First-principles data

Li3Tl2Cd6InTe4Se8(10-1) (space group P2) by r2SCAN+rVV10 → specific surface energy 0.45 J/m²
Y8AgIn7O24(011) (space group P-1) by DFT (r2SCAN) → specific surface energy 1.21 J/m²
BiTi6S13Br(0001) (space group R3) by r2SCAN+rVV10 → specific surface energy 0.10 J/m²
HfFeAs (space group Pnma), (210) surface by DFT (r2SCAN) → specific surface energy 1.29 J/m²